## monoclinic HfO2(001) slab supported on non-crystalline SiO2, added Hf atom (bonded to 6 O at 1.96 to 2.55 Å; 1.0 Å into the amorphous SiO2 from the interface) at interstitial Hf (charge +2; 1.0 Å into the amorphous SiO2 from the interface) in a stack
DFT-HSE06 results
remark: one small model of the interface; includes a wider rearrangement of the stack; atoms move off their sites
intrinsic-atomic-orbital (IAO) charge of Hf (ground state): 1.61 e